Computed values

Compound	System	Functional	Remark	Result
SiO₂ with an amorphous structure	reaction Si-O + H2 → Si-H + H-O of one molecule with one Si-O bond, one bond chosen as representative, 1.63 Å long, coordination 4 O at the attacked Si and 2 Si at the leaving O, angle at that O 128°	r2SCAN on r2SCAN+rVV10 geometries	barely checked against measurements; a learned potential made the glass; probably about 0.2 eV too low, to judge by coupled cluster on molecules	transition state energy ETS (referenced to the free gas and pristine glass) 2.62 eV; E_act with respect to the molecule's most favorable state next to the bond 2.67 eV
bare Ru(0001) slab	reaction [C6H4N3]H* + Hf(NMe2)4 → [C6H4N3]Hf(NMe2)3* + HNMe2 (Hf(NMe2)4 = tetrakis(dimethylamido)hafnium) at a full inhibitor layer of benzotriazole (bound by benzotriazole → C6H5N3*; 1.9 per nm²), supercell area of 1.57 nm²	optB88-vdW//r2SCAN+rVV10	not checked against measurements; a higher saddle may lie on the way	transition-state level, with the zero of energy at the separated reactants -0.82 eV; ETS − EIS, with the adsorbed state as initial state (IS) 0.47 eV
bare W(110) slab	reaction HfCl4 → HfCl3* + Cl* at a full inhibitor layer of 1-hexyne (bound by BuCCH → C6H9* + ½ H2; 5.4 per nm²), less one molecule per cell,, supercell area of 1.48 nm²	rev-vdW-DF2//r2SCAN+rVV10	not checked against measurements; from a constrained structure, not a true saddle; the top may be a constrained point on the way into the layer	transition-state level, with the zero of energy at the separated reactants 1.07 eV; inhibitor-induced shift in transition-state energy (inhibited minus uninhibited surface, each at its best site) 3.69 eV
amorphous Si₃N₄, surface groups: 4.3 NH₂/nm² + 4.3 NH/nm²	reaction [C2H2N3]* + Hf(NMe2)4 → NMe2* + [C2H2N3]Hf(NMe2)3 (Hf(NMe2)4 = tetrakis(dimethylamido)hafnium) at a full inhibitor layer of 1,2,4-triazole (bound by triazole + NH2* → C2H2N3* + NH3; 3.4 per nm²), less one molecule per cell,, supercell area of 1.16 nm²	optB88-vdW//r2SCAN+rVV10	not checked against measurements; its edge-sharing tetrahedra may be unusually reactive; one patch of a glass that a learned potential made; the slab has a lower form	transition-state level, with the zero of energy at the separated reactants 0.49 eV; ETS − EIS, with the adsorbed state as initial state (IS) 1.94 eV; adsorbed-product state energy with respect to the isolated reactants -1.75 eV; ΔE_rxn (separated reactants → separated products) -0.75 eV